Simulation summary

With r2SCAN, we obtain for Hf3NbMn8 (P3m1, no. 156) a V/N of 15.6 Å³ per atom.